Computed values

At the transition-state theory on optB88-vdW//r2SCAN+rVV10 level, the reaction Ru(tmm)(CO)3 → Ru(tmm)(CO)2* + CO (Ru(tmm)(CO)3 = tricarbonyl(trimethylenemethane)ruthenium) at a full inhibitor layer of 1,3-diisopropylimidazol-2-ylidene (bound by IiPr + H* → C9H17N2*; 0.7 per nm²) on amorphous SiO2 with 4.1 OH per nm² (1.45 nm² cell, gas at 10 Pa) (remark: not checked against measurements; an unconfirmed saddle; one patch of a glass that a learned potential made; the slab has a lower form; with estimated vibrations) shows a log10 of the net rate per site in s⁻¹, ignoring competing reactions (150 °C) of -12.2, a log10 of the net rate per site in s⁻¹, ignoring competing reactions (250 °C) of -10.2 and a log10 of the net rate per site in s⁻¹, ignoring competing reactions (350 °C) of -8.9.
At the transition-state theory on rev-vdW-DF2//r2SCAN+rVV10 level, the reaction [C4H10O3Si]H* + Hf(NMe2)4 → [C4H10O3Si]Hf(NMe2)3* + HNMe2 (Hf(NMe2)4 = tetrakis(dimethylamido)hafnium) at a full inhibitor layer of butyltrihydroxysilane (bound by Si(nBu)(OH)3 + OH* → SiC4H11O3* + H2O; 4.2 per nm²) on amorphous HfO2 with 6.7 OH per nm² (1.19 nm² cell, gas at 10 Pa) (remark: not checked against measurements; one patch of a glass that a learned potential made; the reference layer relaxed to a lower form; with estimated vibrations) shows a log10 of the net rate per site in s⁻¹, ignoring competing reactions (150 °C) of -4.3, a log10 of the net rate per site in s⁻¹, ignoring competing reactions (250 °C) of -4.6 and a log10 of the net rate per site in s⁻¹, ignoring competing reactions (350 °C) of -4.8.
At the transition-state theory on optB88-vdW//r2SCAN+rVV10 level, the reaction Si(OH)(OtBu)3 → Si(OH)(OtBu)2* + OtBu* (Si(OH)(OtBu)3 = tris(tert-butoxy)(hydroxy)silane) at a full inhibitor layer of butanethiol (bound by BuSH → C4H9S* + ½ H2; 6.1 per nm²), less one molecule per cell, on clean W(110) (1.48 nm² supercell, gas pressure 10 Pa) (remark: not checked against measurements; a surface atom is drawn up, over an unknown barrier; from a constrained structure, not a true saddle; the final products' energy is unknown; the reference layer relaxed to a lower form; with estimated vibrations) shows a log10 of the net rate per site in s⁻¹, ignoring competing reactions (150 °C) of -76.8, a log10 of the net rate per site in s⁻¹, ignoring competing reactions (250 °C) of -62.9 and a log10 of the net rate per site in s⁻¹, ignoring competing reactions (350 °C) of -53.5.
According to transition-state theory on r2SCAN+rVV10, the reaction [C5H14NSi]* + TiBr4 → Br* + [C5H14NSi]TiBr3* at a full inhibitor layer of (dimethylamino)trimethylsilane (bound by SiMe3(NMe2) → SiC5H14N* + ½ H2; 1.9 per nm²) on bare Ru(0001) (1.57 nm² cell, gas at 10 Pa) (remark: not checked against measurements; from a constrained structure, not a true saddle; the adsorbed precursor is ionized, so this holds only at about one per cell; the product can fall back, so it assumes a further step that takes 1 s; the rate leaves out the wait in a deeper state, so may be far too fast; the top may be a constrained point on the way into the layer; with estimated vibrations) has a log10 of the net rate per site in s⁻¹, ignoring competing reactions (250 °C) of -3.5, a log10 of the net rate per site in s⁻¹, ignoring competing reactions (400 °C) of -5.7 and a log10 of the net rate per site in s⁻¹, ignoring competing reactions (550 °C) of -7.0.
According to transition-state theory on optB88-vdW//r2SCAN+rVV10, the reaction [C5H4N]* + HfCp2Me2 → Me* + [C5H4N]Hf(C5H5)2Me* (HfCp2Me2 = bis(cyclopentadienyl)dimethylhafnium) at a full inhibitor layer of pyridine (bound by pyridine → C5H4N* + ½ H2; 4.7 per nm²) on clean Cu(111) (1.48 nm² supercell, gas pressure 10 Pa) (remark: not checked against measurements; from a constrained structure, not a true saddle; the final products' energy is unknown; with estimated vibrations) has a log10 of the net rate per site in s⁻¹, ignoring competing reactions (150 °C) of -55.9, a log10 of the net rate per site in s⁻¹, ignoring competing reactions (250 °C) of -45.6 and a log10 of the net rate per site in s⁻¹, ignoring competing reactions (350 °C) of -38.5.
At the transition-state theory on optB88-vdW//r2SCAN+rVV10 level, the reaction Ru(tmm)(CO)3 → Ru(tmm)(CO)2* + CO* (Ru(tmm)(CO)3 = tricarbonyl(trimethylenemethane)ruthenium) at a full inhibitor layer of diethyl sulfide (bound by Et2S → C2H5S* + C2H5*; 2.2 per nm²) on bare TiN(100) (1.78 nm² cell, gas at 10 Pa) (remark: not checked against measurements; a higher saddle may lie on the way; an unconfirmed saddle; other bonds change too; the product can fall back, so it assumes a further step that takes 1 s; with estimated vibrations) shows a log10 of the net rate per site in s⁻¹, ignoring competing reactions (150 °C) of -13.5, a log10 of the net rate per site in s⁻¹, ignoring competing reactions (250 °C) of -12.2 and a log10 of the net rate per site in s⁻¹, ignoring competing reactions (350 °C) of -12.3.